First-principles data

The reaction O-H* + Ru(C6H6)(chd) → O-Ru(C6H6)(chd·H)* (Ru(C6H6)(chd) = (benzene)(1,3-cyclohexadiene)ruthenium) at a full inhibitor layer of acetic acid (bound by AcOH + OH* → C2H3O2* + H2O; 0.7 per nm²) on methylated amorphous SiO2 (a model of SiOCH), with 2.8 Si-CH3 and 1.4 OH per nm² (1.45 nm² cell, gas at 10 Pa) was studied in transition-state theory on HSE06-D3(BJ)//r2SCAN+rVV10 (remark: not checked against measurements; a spectator ligand has slipped on or left its metal; from a constrained structure, not a true saddle; one patch of a glass that a learned potential made; the slab may have a lower form; with estimated vibrations), where its Arrhenius activation energy E_a with the adsorbed state as initial state, T = 250 °C equals 2.22 eV, its log k (base 10, k in s⁻¹) for the surface reaction from the adsorbed state at 250 °C equals -9.9, its log k_b (base 10, backward reaction, s⁻¹) at 250 °C equals 6.1 and its lg(r_f / s⁻¹) per site, reverse reaction excluded, T = 250 °C equals -18.0.